Q: What does LDA give for antipolar orthorhombic (Pbca) HfO2 with La on 6.25% of the cation sites and compensating vacancies on 1.56% of the O sites (clamped to the polar phase's (111) plane at +2% biaxial strain, in its own lowest orientation, one quasi-random Hf30La2O63 cell) (remark: not checked against measurements)?
A: The min(apc, bpc, cpc) is 5.048 Å, the intermediate axis length of the pseudocubic unit cell is 5.065 Å and the long-axis lattice parameter of the pseudocubic cell is 5.237 Å.

Q: What does r²SCAN give for polar orthorhombic (Pca21) Hf0.5Zr0.5O2 with Zn on 3.12% of the cation sites and compensating vacancies on 1.56% of the O sites (lattice-matched to the polar phase's (111) plane under 0% biaxial strain, own minimum-energy orientation, cation disorder from a single Zr16Hf15ZnO63 SQS) (remark: not checked against measurements)?
A: The min(apc, bpc, cpc) is 5.054 Å, the intermediate axis length of the pseudocubic unit cell is 5.088 Å and the long-axis lattice parameter of the pseudocubic cell is 5.265 Å.

Q: What does r²SCAN give for antipolar orthorhombic (Pbca) ZrO2 with Al on 6.25% of the cation sites and Ta on 6.25% of the cation sites (clamped to the polar phase's (001) plane at +2% biaxial strain, in its own lowest orientation, one quasi-random Zr28Al2Ta2O64 cell) (remark: not checked against measurements)?
A: The min(apc, bpc, cpc) is 4.929 Å, the intermediate axis length of the pseudocubic unit cell is 5.131 Å and the long-axis lattice parameter of the pseudocubic cell is 5.401 Å.

Q: What does HSE06 give for Si-Ce co-doped m-HfO2 (P21/c), 3.12 cat% Si and 3.12 cat% Ce (σ = 0, single SQS configuration, Hf30SiCeO64) (remark: not checked against measurements)?
A: The min(apc, bpc, cpc) is 5.129 Å, the intermediate axis length of the pseudocubic unit cell is 5.151 Å and the long-axis lattice parameter of the pseudocubic cell is 5.338 Å.

Q: What does LDA give for polar orthorhombic (Pca21) Hf0.5Zr0.5O2 with Ca on 6.25% of the cation sites and compensating vacancies on 3.12% of the O sites (lattice-matched to the polar phase's (111) plane under +2% biaxial strain, own minimum-energy orientation, cation disorder from a single Hf15Zr15Ca2O62 SQS) (remark: not checked against measurements)?
A: The min(apc, bpc, cpc) is 5.046 Å, the intermediate axis length of the pseudocubic unit cell is 5.085 Å and the long-axis lattice parameter of the pseudocubic cell is 5.225 Å.

Q: What does LDA give for antipolar o-HfO2 (Pbca) with 3.12% of cation sites occupied by Mg and 3.12% by W (σ = 0, single SQS configuration, Hf30MgWO64) (remark: not checked against measurements)?
A: The min(apc, bpc, cpc) is 4.941 Å, the intermediate axis length of the pseudocubic unit cell is 4.996 Å and the long-axis lattice parameter of the pseudocubic cell is 5.167 Å.

Task: estimate the PBEsol result for ZrO2 in the antipolar Pbca structure with a cation-site Ce doping level of 12.5% (lattice-matched to the polar phase's (001) plane under +2% biaxial strain, own minimum-energy orientation, cation disorder from a single Zr28Ce4O64 SQS) (remark: not checked against measurements).
Answer: min(apc, bpc, cpc) 4.995 Å, intermediate axis length of the pseudocubic unit cell 5.204 Å and long-axis lattice parameter of the pseudocubic cell 5.395 Å

Q: What does r²SCAN+rVV10 give for In-doped antipolar orthorhombic Pbca ZrO2 with 6.25% In on the cation sites and 1.56% charge-compensating O vacancies on the O sites (lattice-matched to the polar phase's (111) plane under 0% biaxial strain, own minimum-energy orientation, cation disorder from a single Zr30In2O63 SQS) (remark: not checked against measurements)?
A: The min(apc, bpc, cpc) is 5.044 Å, the intermediate axis length of the pseudocubic unit cell is 5.112 Å and the long-axis lattice parameter of the pseudocubic cell is 5.260 Å.

Q: What does PBEsol give for Nd-doped antipolar orthorhombic Pbca HfO2 with 6.25% Nd on the cation sites and 1.56% charge-compensating O vacancies on the O sites (lattice-matched to the polar phase's (001) plane under 0% biaxial strain, own minimum-energy orientation, cation disorder from a single Hf30Nd2O63 SQS) (remark: not checked against measurements)?
A: The min(apc, bpc, cpc) is 5.041 Å, the intermediate axis length of the pseudocubic unit cell is 5.076 Å and the long-axis lattice parameter of the pseudocubic cell is 5.254 Å.